According to r2SCAN meta-GGA, Co7W (P-6m2) has an elongation of the equilibrium shape of 1, a flatness of the equilibrium shape of 1.01, a share of the equilibrium shape on its main form of face of 36 %, a mean surface energy of the equilibrium shape of 2.55 J/m², a formation energy of a 5 nm particle of 0.384 eV per atom and a sphericity of the equilibrium shape of 0.95.
At the r2SCAN meta-GGA level, Bi8Nb16Ta28Cs (Cmmm) shows an elongation of the equilibrium shape of 1.05, a flatness of the equilibrium shape of 11.98, a share of the equilibrium shape on its main form of face of 87 %, a mean surface energy of the equilibrium shape of 0.33 J/m² and a sphericity of the equilibrium shape of 0.39.
According to r2SCAN meta-GGA, Ga4Co14Fe12Rb (P3m1) has an elongation of the equilibrium shape of 1, a share of the equilibrium shape on its main form of face of 73 % and a mean surface energy of the equilibrium shape of 0.89 J/m².
At the r2SCAN meta-GGA level, Ru2Co2Y2CaSrSi4 (P4mm) shows an elongation of the equilibrium shape of 1, a flatness of the equilibrium shape of 3.62, a share of the equilibrium shape on its main form of face of 64 %, a mean surface energy of the equilibrium shape of 0.77 J/m², a formation energy of a 5 nm particle of -0.500 eV per atom and a sphericity of the equilibrium shape of 0.71.
At the r2SCAN meta-GGA level, InNiO3 (Pnma) shows an elongation of the equilibrium shape of 1.01, a flatness of the equilibrium shape of 1.16, a mean surface energy of the equilibrium shape of 1.33 J/m², a formation energy of a 5 nm particle of -1.305 eV per atom and a sphericity of the equilibrium shape of 0.92.
At the r2SCAN meta-GGA level, In2MgN2 (R-3m) shows an elongation of the equilibrium shape of 1.38, a flatness of the equilibrium shape of 1, a share of the equilibrium shape on its main form of face of 97 %, a mean surface energy of the equilibrium shape of 0.92 J/m², a formation energy of a 5 nm particle of -0.228 eV per atom and a sphericity of the equilibrium shape of 0.80.
According to r2SCAN meta-GGA, Pt4NaSi3 (P4/mmm) has an elongation of the equilibrium shape of 1, a flatness of the equilibrium shape of 1.08, a share of the equilibrium shape on its main form of face of 52 %, a mean surface energy of the equilibrium shape of 1.17 J/m², a formation energy of a 5 nm particle of -0.574 eV per atom and a sphericity of the equilibrium shape of 0.93.
At the r2SCAN meta-GGA level, Zr2CN (I41/amd) shows an elongation of the equilibrium shape of 1.01, a flatness of the equilibrium shape of 1, a mean surface energy of the equilibrium shape of 1.66 J/m², a formation energy of a 5 nm particle of -1.342 eV per atom and a sphericity of the equilibrium shape of 0.81.
At the r2SCAN meta-GGA level, Ti4Pd3CaO12 (Im-3) shows an elongation of the equilibrium shape of 1, a flatness of the equilibrium shape of 1, a mean surface energy of the equilibrium shape of 1.19 J/m², a formation energy of a 5 nm particle of -2.359 eV per atom and a sphericity of the equilibrium shape of 0.95.
According to r2SCAN+rVV10, La5Te3 (P63/mcm) has an elongation of the equilibrium shape of 1.04, a flatness of the equilibrium shape of 1, a share of the equilibrium shape on its main form of face of 42 %, a mean surface energy of the equilibrium shape of 0.86 J/m², a formation energy of a 5 nm particle of -1.122 eV per atom and a sphericity of the equilibrium shape of 0.96.
According to r2SCAN meta-GGA, Er3SiSe2 (Immm) has an elongation of the equilibrium shape of 1.02, a flatness of the equilibrium shape of 1.08, a share of the equilibrium shape on its main form of face of 49 %, a mean surface energy of the equilibrium shape of 0.75 J/m², a formation energy of a 5 nm particle of -1.562 eV per atom and a sphericity of the equilibrium shape of 0.83.
According to r2SCAN meta-GGA, La3BiO2 (I4/mmm) has an elongation of the equilibrium shape of 1, a flatness of the equilibrium shape of 1.04, a share of the equilibrium shape on its main form of face of 27 %, a mean surface energy of the equilibrium shape of 0.71 J/m², a formation energy of a 5 nm particle of -2.291 eV per atom and a sphericity of the equilibrium shape of 0.98.
According to r2SCAN meta-GGA, sodium disilicate (P21/c) has an elongation of the equilibrium shape of 1.18, a flatness of the equilibrium shape of 2.48, a share of the equilibrium shape on its main form of face of 58 %, a mean surface energy of the equilibrium shape of 0.74 J/m², a formation energy of a 5 nm particle of -2.632 eV per atom and a sphericity of the equilibrium shape of 0.75.
According to r2SCAN meta-GGA, Ti8C2N3 (C2/m) has an elongation of the equilibrium shape of 1.03, a flatness of the equilibrium shape of 1.05, a share of the equilibrium shape on its main form of face of 59 %, a mean surface energy of the equilibrium shape of 1.99 J/m², a formation energy of a 5 nm particle of -1.112 eV per atom and a sphericity of the equilibrium shape of 0.83.
According to r2SCAN meta-GGA, NaTa11B4Bi2 (Pmm2) has an elongation of the equilibrium shape of 1.09, a flatness of the equilibrium shape of 5.78, a share of the equilibrium shape on its main form of face of 76 %, a mean surface energy of the equilibrium shape of 0.71 J/m², a formation energy of a 5 nm particle of -0.229 eV per atom and a sphericity of the equilibrium shape of 0.56.
According to r2SCAN meta-GGA, grossite (calcium dialuminate) (remark: with most of the surface rearranged) has an elongation of the equilibrium shape of 1.17, a flatness of the equilibrium shape of 1.49, a share of the equilibrium shape on its main form of face of 29 %, a mean surface energy of the equilibrium shape of 1.31 J/m², a formation energy of a 5 nm particle of -3.181 eV per atom and a sphericity of the equilibrium shape of 0.90.